{"compound": "non-crystalline InGaZnO4", "system": "O atom (bonded to 2 In and 1 Ga; 3.58 Å from the defect) at an O vacancy (charge +2; the missing O was bonded to 2 In and 1 Zn; nearest metals In at 1.9 Å, In at 2.3 Å, Zn at 2.4 Å, Ga at 3.4 Å and Ga at 3.5 Å)", "method": "r²SCAN", "remark": "not checked against measurements; a learned potential made the glass; includes a lasting rearrangement of the glass; without the cell's charged background, about 0.2 eV higher per unit of positive charge; with the core hole its sign may differ", "ΔEB(O 1s, initial state) with respect to the pristine-film O average [eV]": -0.49, "defect-induced initial-state shift in the O 1s binding energy of the same atom [eV]": 0.15}